When Ag2NiSn in P4/nmm is calculated with PET-OMat-S (machine-learned potential), the shear modulus (Hill average) is 17.90 GPa, the Young's modulus (Hill average) is 50.37 GPa, the elastic constant C11 is 133.8 GPa, the elastic constant C12 is 55.75 GPa, the elastic constant C13 is 87.96 GPa and the elastic constant C33 is 90.08 GPa. We ran r2SCAN+D4 on a (10-10)-oriented wurtzite CdTe surface in No. 186 (8.1 Å film) and found that its ionization energy is 5.54 eV. When CdTe (F-43m) is measured, the ionisation energy is 5.8 eV. When a (11-20)-oriented trigonal GeMoO6Sr surface in No. 149 (10.3 Å film) is calculated with HSE06@PBE, the electron affinity is 4.29 eV. We ran PBEsol on monoclinic Al2LiNaO4 in No. 12 and found that its energy of formation is -2.71 eV/atom.